Computed values

compound, space group, case, theory, remark, result
W2AlInO8, #8, -, hybrid DFT (HSE06), -, cell volume per atom 10.8 Å3/atom
TlIO3, #160, -, DFT (LDA), -, lowest ω_opt(Γ) (< 0 if imaginary) 53.48 cm^-1
Ga4NP2As, Pmm2, -, hybrid DFT (HSE06), -, cell volume per atom 18.3 Å3/atom
Zn6SnO8, Fm-3m, -, DFT-PBEsol, -, conduction-band effective mass 0.20 m_0
Ti2Si, Immm, -, DFT (LDA), -, density of states within about 0.2 eV of the Fermi energy 0.760 states/eV per atom; average Fermi velocity 2.636 10⁵ m/s
Ca3Hf2PbO9, P-3m1, -, DFT (r2SCAN), -, cell volume per atom 14.1 Å3/atom
half-Heusler TiCoAs, -, P = 8 GPa, DFT (r2SCAN), -, "lowest ω_opt(Γ) (< 0 if imaginary) 274.2 cm^-1; directionally averaged lattice thermal conductivity κL at 300 K 41.45 W/m-K; κl,avg (300 K, no isotope scattering) 42.58 W/m-K"
InAlP2, #156, "(0001) biaxial strain, ε = -1.5%", DFT (r2SCAN), -, "lowest ω_opt(Γ) (< 0 if imaginary) 79.80 cm^-1; directionally averaged lattice thermal conductivity κL at 300 K 46.05 W/m-K; phonon thermal conductivity perpendicular to the c-axis at 300 K 51.99 W/m-K; lattice thermal conductivity κL along c at 300 K 34.16 W/m-K; κl,avg (300 K, no isotope scattering) 46.23 W/m-K"
delafossite PdCoO2, -, -, vdW-DF2, -, cell volume per atom 11.4 Å3/atom
InAl5As3Sb3, #156, "(11-20) biaxial strain, ε = -1%", DFT (r2SCAN), -, lowest ω_opt(Γ) (< 0 if imaginary) 34.28 cm^-1
GeSi2, #74, P = 4 GPa, GFN1-xTB (tight binding), -, computed Eg 0.26 eV
Cd3Zn4S7, #160, -, SevenNet-l3i5 (machine-learned potential), without LO-TO splitting, highest optical phonon frequency at Γ 315 cm^-1